Calculated properties

We ran DFT (r2SCAN) on Au3Sn3Bi (R-3) and found that its electronic density of states near the Fermi level (within about 0.4 eV) is 0.397 states/eV per atom.